First-principles data

- cubic ZnTe, +0.5% biaxial strain parallel to (001): DFT-PBEsol incompressibility 51 GPa; vs experiment: unstrained ZnTe (cubic ZnS type, F-43m): bulk modulus 51 GPa (mean cation polyhedral modulus, equals crystal's by symmetry)
- cubic ZrRuSb (F-43m): DFT-PBEsol incompressibility 151 GPa
- tetragonal BeH2 (P4_2/mnm): DFT-PBEsol incompressibility 86 GPa
- LaGa2 (P6/mmm): DFT-PBEsol incompressibility 74 GPa
- LiBC (P63/mmc), +1% uniaxial strain along [1-100]: DFT-PBEsol incompressibility 151 GPa
- hawleyite (CdS): DFT-PBEsol incompressibility 61 GPa; vs experiment: CdS (greenockite, P63mc): bulk modulus 62.7 GPa (single crystal, 298 K, adiabatic)
- K (Im-3m), at 4 GPa: DFT-PBE incompressibility 16 GPa; vs experiment: K (bcc, Im-3m) at ambient pressure: bulk modulus 3.1 GPa (298 K)
- trigonal TaSiC2 (P3m1): PET-OMAD-S (machine-learned potential) incompressibility 200 GPa
- zinc-blende CdTe (F-43m): DFT-PBEsol incompressibility 42 GPa; vs experiment: bulk modulus 42.1 GPa
- fluorite-type SrCl2 (Fm-3m): DFT (LDA) incompressibility 44 GPa; vs experiment: bulk modulus 32.83 GPa (fluorite, 300 K, isothermal, from single-crystal constants, pulse ultrasonic elastic constants)
- Ta2CoNi (Pmmm): DFT-PBEsol incompressibility 235 GPa
- Ga2AlAs2Sb (I-4m2): PET-OMAD-S (machine-learned potential) incompressibility 58 GPa